Computed values

According to AM05+SOC, MnNi₂As in P4/mmm (-1.6% (001) biaxial strain) has a computed bandgap of 0.0 eV.